{"formula": "hexagonal GaInN2Sc4", "sg": "#187", "case": "neutral gallium on the nitrogen site, 32-atom cell, μi = μi(pure element)", "xc": "HSE06 hybrid DFT", "remark": "doubtful: it includes the strain energy of another functional's geometry", "formation enthalpy [eV]": 6.9}
{"formula": "Pt3Cu5", "sg": "R-3m", "case": "neutral Pt-on-Cu antisite (site 1 of 3), 32-atom cell, Cu-rich", "xc": "r2SCAN meta-GGA", "formation enthalpy [eV]": 0.4}